{"formula": "post-reaction complex for the gas-phase ligand metathesis WCl5 + GeH4 → WHCl4 + GeH3Cl", "case": "total electron spin 1/2", "xc": "ωB97X-D3(BJ)", "W–Cl separation for the bond that undergoes scission in the reaction [angstrom]": 2.69, "W-Cl Mayer bond order (bond broken by the reaction)": 0.34, "Ge–H separation for the bond that undergoes scission in the reaction [angstrom]": 2.56, "Ge-H Mayer bond order (bond broken by the reaction)": 0.04, "r_W–H (bond formed during the reaction) [angstrom]": 1.68, "Mayer bond order of the new W–H bond made by the reaction": 0.88}
{"formula": "Se-doped InSb (F-43m, 9.0×10²⁰ cm⁻³, 6.25% of Sb sites substituted)", "case": "periodically arranged neutral impurities, cell dimensions from r2SCAN+rVV10 for the undoped crystal, no spin-orbit interaction", "xc": "LAK on r2SCAN geometries", "remark": "the same calculation in HSE06 missed its lab check", "calculated band gap change of the undoped host at the same electron concentration in a jellium background [eV]": -0.010}
{"formula": "non-crystalline In-Zn oxide of metal composition In:Zn = 2:1", "case": "Zn atom (bonded to 4 O; to 5 O without the defect; 3.78 Å from the defect) at interstitial H (charge +1; as a hydroxyl; nearest metals Zn at 2.4 Å, Zn at 2.6 Å, In at 2.7 Å, In at 2.9 Å and In at 2.9 Å)", "xc": "HSE06 on r2SCAN geometries", "remark": "such values missed their lab check; a learned potential made the glass", "⁶⁷Zn NQCC (C_Q) [MHz]": -21.8}
{"formula": "α-Al2O3", "sg": "R-3c", "case": "H on O's site, charge -2, 1 unpaired electron, H relaxed off the site, like an interstitial beside a vacancy, no free-carrier scattering, 1e20 defects/cm³, 300 K, relaxation-time approximation", "xc": "HSE06 (partly with r2SCAN force constants) + T-matrix and Boltzmann transport", "remark": "the same calculation in r2SCAN missed its lab check on dopants that give free carriers; the defect's scattering is probably a little low; leaves out scattering by the defect's spin or reorientation", "50% accumulation frequency of the lattice thermal conductivity [THz]": 4.3, "mean free path below which phonons carry 50% of the heat [nm]": 34}
{"formula": "Ti3SiC2", "sg": "P6_3/mmc", "case": "iron substituting for titanium, most favorable crystallographically distinct site", "xc": "PBEsol on r2SCAN geometries", "Fe magnetic moment [μ_B]": 1.36}
{"formula": "amorphous phase of In-Ga-Zn-O with 2:1:2 cation stoichiometry", "case": "O atom (bonded to 1 In and 2 Zn at 1.94 to 2.07 Å), defect-free quenched configuration #5", "xc": "r2SCAN with semicore states", "remark": "such values missed their lab check; a learned potential made the glass", "oxygen-17 quadrupolar coupling C_Q [MHz]": -2.18}
{"formula": "Si(111), with one OH on each top Si atom", "case": "ordered monolayer of the aminosilane C10H17NSi (O-H* + R-SiMe2(NMe2) → O-SiMe2R* + HNMe2, R = phenyl)", "xc": "r2SCAN+rVV10 on rev-vdW-DF2 geometries", "remark": "not checked against measurements; a small difference, which magnifies errors; at one density or more, includes a rearrangement of the surface", "reaction energy per additional molecule as coverage goes from 2.61 to 3.13 nm⁻² (negative if favourable) [eV]": 0.6}
{"formula": "an antiparallel bilayer of CdCl2 on GaSe in AbbA BaC stacking", "case": "sites lettered from the bottom, anions in capitals, strained to a common lattice", "xc": "HSE06 on r2SCAN+rVV10 geometries", "remark": "not checked against measurements", "highest valence-band energy minus the top-side vacuum energy, at 0.21 of the way from the Γ point to the K point [eV]": -6.235, "projected weight of the highest-energy valence band state on layer 1 from the bottom [%]": 97, "projected weight of the highest-energy valence band state on layer 2 from the bottom [%]": 3, "E_CBM at Γ w.r.t. the vacuum above the top surface [eV]": -3.579, "CBM weight on layer 1 from the bottom [%]": 58, "CBM weight on layer 2 from the bottom [%]": 42}
{"formula": "hexagonal GaN", "case": "magnesium–beryllium complex (Mg_Ga–Be_Ga), μ_tot(q = +1) = 1 μB, μ_tot(q = 0) = 0 μB", "xc": "HISS", "remark": "one charge is never the lowest (negative U); the spin is unsure", "ΔQ (+1/0) [amu^½ Å]": 2.02, "largest shift in atomic position between the relaxed +1 and 0 charge states [angstrom]": 0.17}
{"formula": "A-type La2O3", "case": "carbon substituting for oxygen, μ_tot(q = 0) = 2 μB, μ_tot(q = -1) = 1 μB", "xc": "DD-r2SCAN", "remark": "the host also self-traps holes; such values missed their lab check", "PL band width W(0 K) for hole capture by the -1 state [eV]": 0.41}
{"formula": "amorphous-phase InGaZnO4", "case": "O atom (bonded to 2 In and 1 Ga; 3.16 Å from the defect) at interstitial H (charge +1; as a hydroxyl; nearest metals Ga at 2.3 Å, In at 2.5 Å, Zn at 2.5 Å, In at 2.8 Å and In at 3.4 Å)", "xc": "HSE06 on r2SCAN geometries", "remark": "such values missed their lab check; a learned potential made the glass; includes a lasting rearrangement of the glass", "oxygen-17 quadrupolar coupling C_Q [MHz]": -5.22}
{"formula": "amorphous phase of In-Ga-Zn-O with 1:4:1 cation stoichiometry", "case": "O atom (neighbours Ga at 1.82 Å (which has 4 O), Ga at 1.87 Å (5 O), Zn at 1.94 Å (4 O)), defect-free quenched configuration #6", "xc": "LAK ΔSCF on r2SCAN geometries", "remark": "not checked against measurements; a learned potential made the glass", "E_B(O 1s) − ⟨E_B(O 1s, defect-free film)⟩ [eV]": -0.28}